First-principles data

According to rev-vdW-DF2, Ta(N(CH3)2)3N adsorbed on N-terminated ε-TaN(10-11) (remark: this method missed its lab check) has a formation energy (against Ta(s), CH4(g), NH3(g) and H2(g)) of 0.27 eV.

According to r2SCAN, Ga vacancy near the interface of coherently strained Al₀.₅Ga₀.₅N on GaN(0001) (6.0 Å into the Al0.5Ga0.5N from interface 2, the N face, (000-1), of GaN against Al0.5Ga0.5N, at a site bonded to 4 N, Fermi level at the VBM of GaN, against α-Ga) (remark: one site in one model; a broken-symmetry spin state; not checked against measurements) has a formation energy (charge +1) of 7.63 eV.

According to RPBE//rev-vdW-DF2, CHOH adsorbed on Ru(0001) precovered with 1.9 (Cp) per nm² (1.59 nm² cell) (remark: the same calculation in rev-vdW-DF2 missed its lab check on clean surfaces; an adsorbed state may be short-lived) has a formation energy (against CH4(g), H2O(g) and H2(g)) of 2.14 eV.

At the r2SCAN level, W vacancy in amorphous W₄N (mean over sites) (remark: not checked against measurements; a learned potential made the glass; sites were chosen for an easy hop of the host's atom) shows a formation energy (against bulk W) of 2.40 eV.

According to RPBE//rev-vdW-DF2, CH2C(CH2)N adsorbed on Ni-terminated δ-Ni2Si(100) (axes b < a < c) (remark: the same calculation in rev-vdW-DF2 missed its lab check) has a formation energy (against CH4(g), NH3(g) and H2(g)) of 4.52 eV.

According to r2SCAN, a near-interface H_i at the GaN(0001)/pseudomorphic Al₀.₂₅Ga₀.₇₅N interface (2.5 Å into the Al0.25Ga0.75N from interface 1, the Ga face, (0001), of GaN against Al0.25Ga0.75N, bonded to 1 N at charge +1, bonded to 3 Ga at charge -1, Fermi level at the VBM of GaN, against H2 molecules) (remark: one site in one model; not checked against measurements) has a formation energy (charge +1) of 0.06 eV, a formation energy (charge 0) of 2.92 eV and a formation energy (charge -1) of 4.29 eV.

At the DD-PBE0 level, substitutional N at the O site in amorphous InGaZnO₄ quenched at 3 K/ps (at an O site originally bonded to Ga at 1.88 Å, Zn at 2.02 Å, Zn at 2.10 Å, In at 2.29 Å, Fermi level at the conduction band minimum, against ½N2 and ½O2) (remark: a learned potential made the glass; not checked against measurements, and a related check on crystals missed; one site in one model; includes a lasting rearrangement of the glass) shows a formation energy (charge +1) of 5.21 eV.

At the r2SCAN+rVV10//rev-vdW-DF2 level, adsorbed CH₃O on Co(0001) (remark: the same calculation in rev-vdW-DF2 missed its lab check) shows a formation energy (against CH4(g), H2O(g) and H2(g)) of 0.17 eV.

According to HISS, N on O's site in amorphous Ga-Zn oxide (Ga:Zn = 5:1) (at an O site originally bonded to Ga at 1.83 Å, Ga at 1.86 Å, Ga at 1.93 Å, Fermi level at the conduction band minimum, against ½N2 and ½O2) (remark: a learned potential made the glass; not checked against measurements, and a related check on crystals missed; one site in one model) has a formation energy (charge +1) of 6.70 eV.

At the rev-vdW-DF2 level, AlH2(N(CH3)3) adsorbed on Pt(111) (remark: this method missed its lab check; a pose with a barely broken bond is lower; some starts fell apart, so it may be short-lived) shows a formation energy (against Al(s), CH4(g), NH3(g) and H2(g)) of 2.27 eV.

According to HSE06, a substitutional nitrogen impurity (N_O) in an amorphous oxide of In and Zn in the atomic ratio 2:1 (at an O site originally bonded to In at 2.09 Å, In at 2.22 Å, In at 2.25 Å, Zn at 2.47 Å, Fermi level at the conduction band minimum, against ½N2 and ½O2) (remark: a learned potential made the glass; not checked against measurements, and a related check on crystals missed; one site in one model) has a formation energy (charge +1) of 3.64 eV.

According to r2SCAN, interstitial H near the a-Al₂O₃/a-InGaZn₄O₇ interface (3.9 Å into the amorphous InGaZn4O7 from interface 2, bonded to 1 O at charge +1, bonded to 1 In + 1 Zn at charge -1, Fermi level at the VBM of amorphous InGaZn4O7, against H2 molecules) (remark: one site in one model; not checked against measurements) has a formation energy (charge 0) of 2.11 eV.

According to RPBE//rev-vdW-DF2, OH* on NiSi(010) (Ni/Si termination, cell with b < a < c) (remark: the same calculation in rev-vdW-DF2 missed its lab check) has a formation energy (against H2O(g) and H2(g)) of -0.84 eV.

At the optB88-vdW//rev-vdW-DF2 level, COOH adsorbed on Mo/Si-terminated tetragonal MoSi2(110) (remark: the same calculation in rev-vdW-DF2 missed its lab check) shows a formation energy (against H2O(g), CH4(g) and H2(g)) of 1.03 eV.

At the RPBE//rev-vdW-DF2 level, SiHOC(CF3)(CHC(CF3)(O)) adsorbed on Ir(211) (remark: the same calculation in rev-vdW-DF2 missed its lab check) shows a formation energy (against H2O(g), CH4(g), SiH4(g), HF(g) and H2(g)) of 9.24 eV.

According to optB88-vdW//rev-vdW-DF2, an adsorbed H atom on the mixed Co–Si termination of CoSi(100) in the presence of preadsorbed O (7.7 atoms nm⁻²) (1.17 nm² cell) (remark: the same calculation in rev-vdW-DF2 missed its lab check on clean surfaces; the surface itself rearranges; the layer rearranges into a lower form than its reference; an adsorbed state may be short-lived; the layer has a lower arrangement that the search missed) has a formation energy (against H2(g)) of -0.43 eV and a change in adsorption energy from the clean surface (positive if weaker) of -0.24 eV.

According to rev-vdW-DF2, MoBr adsorbed on Mo(321) (remark: this method missed its lab check; some starts fell apart, so it may be short-lived) has a formation energy (against Mo(s), HBr(g) and H2(g)) of -2.03 eV.

According to RPBE//rev-vdW-DF2, RhO(chd) adsorbed on Rh(111) (chd: 1,3-cyclohexadiene) (remark: the same calculation in rev-vdW-DF2 missed its lab check) has a formation energy (against Rh(s), CH4(g), H2O(g) and H2(g)) of 8.09 eV.

At the rev-vdW-DF2 level, adsorbed CH₃C(O)NC on Cu(111) (remark: this method missed its lab check) shows a formation energy (against CH4(g), NH3(g), H2O(g) and H2(g)) of 4.85 eV.

According to DD-PBE0, a substitutional nitrogen impurity (N_O) in an amorphous oxide of In and Ga in the atomic ratio 3:1 (at an O site originally bonded to In at 2.13 Å, In at 2.21 Å, In at 2.31 Å, In at 2.64 Å, Fermi level at the conduction band minimum, against ½N2 and ½O2) (remark: a learned potential made the glass; not checked against measurements, and a related check on crystals missed; one site in one model) has a formation energy (charge +1) of 5.72 eV and a formation energy (charge -1) of 4.09 eV.

According to optB88-vdW//rev-vdW-DF2, adsorbed CCHCCHC on Ni(111) (remark: the same calculation in rev-vdW-DF2 missed its lab check) has a formation energy (against CH4(g) and H2(g)) of 6.45 eV.

According to r2SCAN+rVV10//rev-vdW-DF2, AlClI3 adsorbed on Al/Ir-terminated IrAl(110) (remark: the same calculation in rev-vdW-DF2 missed its lab check; a bond is so stretched that an adsorbate may be little more than its pieces; some starts fell apart, so it may be short-lived) has a formation energy (against Al(s), HCl(g), HI(g) and H2(g)) of -7.91 eV.

At the r2SCAN+rVV10//rev-vdW-DF2 level, AlH(CH3)2I adsorbed on Al-terminated Al3Ta(110) (remark: the same calculation in rev-vdW-DF2 missed its lab check) shows a formation energy (against Al(s), CH4(g), HI(g) and H2(g)) of -1.30 eV.

At the r2SCAN level, fluorine substituting for oxygen in amorphous indium gallium zinc oxide (In:Ga:Zn = 2:2:1) (at an O site originally bonded to Ga at 1.93 Å, In at 2.09 Å, Zn at 2.15 Å, In at 2.15 Å, Fermi level at the conduction band minimum, against ½F2 and ½O2) (remark: a learned potential made the glass; not checked against measurements; one site in one model) shows a formation energy (charge +1) of -1.17 eV.

According to rev-vdW-DF2, CH2N adsorbed on Al-terminated θ-CuAl2(001) precovered with 8.2 N per nm² (1.46 nm² cell) (remark: this method missed its lab check on clean surfaces; the surface itself rearranges; the layer rearranges into a higher form than its reference, and a lower one may exist; the search may have missed a lower arrangement of the layer; may include a further rebuilding of the surface) has a formation energy (against CH4(g), NH3(g) and H2(g)) of 0.11 eV and a change in adsorption energy from the clean surface (positive if weaker) of -0.40 eV.

According to DD-PBE0, nitrogen substituting for oxygen in amorphous indium gallium zinc oxide (In:Ga:Zn = 2:1:1) (at an O site originally bonded to Ga at 1.86 Å, Ga at 1.88 Å, Zn at 2.10 Å, In at 2.14 Å, Fermi level at the conduction band minimum, against ½N2 and ½O2) (remark: a learned potential made the glass; not checked against measurements, and a related check on crystals missed; a single hole may be bound too weakly; one site in one model) has a formation energy (charge 0) of 5.12 eV.

At the r2SCAN+rVV10//rev-vdW-DF2 level, BO on Al/Rh-terminated RhAl(110) (remark: the same calculation in rev-vdW-DF2 missed its lab check) shows a formation energy (against BH3(g), H2O(g) and H2(g)) of -2.12 eV.

According to rev-vdW-DF2, adsorbed CH₂ICH on W(110) (remark: this method missed its lab check; some starts fell apart, so it may be short-lived) has a formation energy (against CH4(g), HI(g) and H2(g)) of 0.52 eV.

According to HSE06, V_O near the Al₂O₃/GaN(0001) interface (1.1 Å into the amorphous Al2O3 from interface 1, the Ga face, (0001), of GaN against Al2O3, at a site bonded to 2 Al + 1 Ga, Fermi level at the VBM of GaN, against O2 molecules) (remark: one site in one model; includes a wider rearrangement of the stack; not converged with the cell's size; not checked against measurements) has a formation energy (charge +1) of 3.39 eV.

At the HISS level, interstitial O in amorphous In-Ga oxide (In:Ga = 1:2) (at a site where it rests at charge 0 as a peroxide ion, with O bonded to Ga at 1.91 Å, Ga at 1.94 Å, and O bonded to Ga at 1.99 Å, Ga at 2.03 Å, Fermi level at the conduction band minimum, against ½O2) (remark: a learned potential made the glass; not checked against measurements, and a related check on crystals missed; one site in one model) shows a formation energy (charge 0) of 1.01 eV and a formation energy (charge -2) of -1.79 eV.

According to HISS, N on O's site in amorphous In-Ga-Zn oxide (In:Ga:Zn = 2:3:1) (at an O site originally bonded to Ga at 1.88 Å, Ga at 2.02 Å, Zn at 2.12 Å, In at 2.22 Å, Fermi level at the conduction band minimum, against ½N2 and ½O2) (remark: a learned potential made the glass; not checked against measurements, and a related check on crystals missed; a single hole may be bound too weakly; one site in one model) has a formation energy (charge 0) of 4.82 eV.

According to DD-PBE0, N on O's site in amorphous In-Ga-Zn oxide (In:Ga:Zn = 2:1:2) (at an O site originally bonded to Ga at 1.82 Å, Ga at 1.85 Å, Zn at 1.98 Å, Fermi level at the conduction band minimum, against ½N2 and ½O2) (remark: a learned potential made the glass; not checked against measurements, and a related check on crystals missed; a single hole may be bound too weakly; one site in one model) has a formation energy (charge 0) of 4.62 eV.